Task: estimate the HSE12s result for a (100) slab of V₇Co in I4/mmm (4.1 Å film) (remark: doubtful: it includes the strain energy of another functional's geometry).
Answer: surface energy 2.91 J m-2

Task: estimate the HISS result for a neutral vacancy on the calcium sublattice (VCa) (14-fold site) in Ca₃PdAg₂ in P4/mmm (24-atom cell) (remark: doubtful).
Answer: N(E) within ~0.4 eV of EF 0.402 states/eV per atom